Task: estimate the r2SCAN+rVV10 result for the reaction Si-N + H2O → Si-OH + H-N of one molecule with one Si-N bond in a-SiCN:H with 21 at.% H (modeled as Si₄₆N₃₂C₂₆H₂₈) (at one 1.79 Å bond picked as typical, with the attacked Si bonded to 4 N, and the leaving N to 3 Si at angles of 115° and 124° to the bond, before the molecule comes) (remark: the glass is a bond-switching model).
Answer: Bader charge of the attacked Si 3.02 e and Bader charge of the leaving N -2.30 e

Task: estimate the r2SCAN+rVV10 result for one triplet O2 molecule in non-crystalline Al₂SiO₅ (remark: not checked against measurements; a learned potential made the glass; the search can miss sites where the gas takes an electron or reacts; in some cells counted from a lower form of the glass).
Answer: barrier to diffusion (highest point of the easiest path through the glass, relative to the lowest site, median over 5 cells) 2.09 eV and barrier to diffusion with zero-point energy (highest point of the easiest path through the glass, relative to the lowest site, median over 5 cells) 2.13 eV

Task: estimate the r2SCAN+rVV10 result for (Ca, Hf) co-doped layered hexagonal AlN with 4.17% Ca and 4.17% Hf on the cation sites, layers held flat (stress-free, one quasi-random Al44Ca2Hf2N48 cell).
Answer: effective coordination number of N 4.5 and mean bond length of N 1.962 Å

Task: estimate the optB88-vdW//rev-vdW-DF2 result for an adlayer of atomic Cl on Si-terminated PtSi(011) (axes b < a < c) (1.58 nm² cell) (remark: not checked against measurements).
Answer: mean formation energy per adsorbate (7.6 per nm², against Cl2(g)) -2.01 eV